Simulation summary

With r2SCAN+rVV10, we obtain for Ba3GeAs (P21/m) a ⟨q_Bader⟩(Ba) of 1.04 e, a ⟨q_Bader⟩(Ge) of -1.25 e and a ⟨q_Bader⟩(As) of -1.88 e.
Calculations on AuNiO2 (P6_3/mmc, #194) with r2SCAN+U yield a lightness (L*) of 48, a color coordinate a* of 12, a b* value of -8 and a CIELAB chroma C* of 15.
Calculations on Cd3RbCl7 (C2/m, #12) with r²SCAN yield a r2SCAN band gap without spin-orbit coupling of 3.27 eV.
Calculations on AgAc4LiO8 (Cmmm, #65) with r²SCAN yield an a-axis hole effective mass of 1.7 m_0, a hole effective mass along the c axis of 1.8 m_0 and a hole effective mass along b of 3.1 m_0.
With r2SCAN+U, we obtain for FeRbCl3 (C2/c, #15) an electron effective mass m* along a direction tilted 40° from the reciprocal axis a* of 41 m_0.
Calculations on Ga2Co6Hf3 (Im-3m, #229) with r²SCAN yield a computed band gap with SOC of 0.00 eV.
Calculations on Ga4Pd2NiCa (R-3m, #166) with r²SCAN yield an ε″ (interband, 3 eV) of 9.9 and an ε″ (interband, 5 eV) of 6.0.
Calculations on ThBaK2O4 (P2/m, #10) with HSE yield a computed energy band gap of 4.45 eV.